Calculated properties

- SrWN3 in P1: HSE06 minimum direct CB1–CB2 splitting near the CBM (HSE06, up to 5 eV) 1.32 eV